DFT (LDA) predicts that PbGe2Te3 (Cm) (+2% isotropic strain within the (001) plane) has a volume per atom of 28.4 Å3/atom.
DFT-r2SCAN predicts that Hf4W (I4/m) has a volume per atom of 20.9 Å3/atom.
DFT-r2SCAN gives Mg2ZrN2 (P-3m1) a volume per atom of 13.7 Å3/atom.
r²SCANh gives Na2CuAs (Cmcm) (+2% uniaxial strain along [001]) a volume per atom of 20.9 Å3/atom.
vdW-DF3-opt1 predicts that Zn2NH (R-3m) has a volume per atom of 9.9 Å3/atom.
PET-OMat-S+D3(BJ) (machine-learned potential) predicts that CaSn2Se3 (Immm) has a volume per atom of 26.6 Å3/atom.
HISS+SOC gives AuGeAs2 (C2/m) (under an applied pressure of 20 GPa) a volume per atom of 16.7 Å3/atom.
rVV10 gives ordered WS0.5Se1.5 (P3m1) (remark: doubtful: it relaxed to a cell whose proportions differ from the given one's by over 8%) a volume per atom of 20.6 Å3/atom.